{"compound": "K2MgNpSe4", "space_group": "P2/m", "method": "r2SCAN+rVV10 shifted to the HSE06 gap", "calculated offset of the absorption onset above the band gap [eV]": 0.37, "direct absorption onset at α = 10 μm⁻¹ [eV]": 2.97, "direct-transition absorption coefficient α(589 nm) [per μm]": 0.00, "η_max of an ideal 0.5 μm thick solar cell (direct transitions only) [%]": 10.8}